| formula | system | method | remark | mean Be ECoN | avg. bond length (Be) [Å] | mean Be Bader charge [e] | minimum Be–oxygen vacancy separation [Å] | average bond vector change in regions remote from the dopants [Å] |
|---|---|---|---|---|---|---|---|---|
| unsupported (101) nanosheet comprising 6 cationic layers of t-HfO2 (P42/nmc) | Miller indices based on a 3.6 × 3.6 × 5.2 Å unit cell, unpassivated, 1 Be_Hf + 1 V_O per 45 Å² cell, Be in the surface cation layer | r²SCAN+rVV10 | not checked against measurements; the doped film is only metastable | 3.0 | 1.569 | 1.73 | 3.34 | 0.01 |